Computed values

A (110) film of TiV2Mo (about 9 Å thick, with Ta for the outermost Ti) was studied in rev-vdW-DF2, where its work function equals 4.98 eV.
Within DFT-PBEsol, vanadium(III) oxyfluoride (001) [#92] (t_film = 7.6 Å) is found to have a work function of 3.29 eV.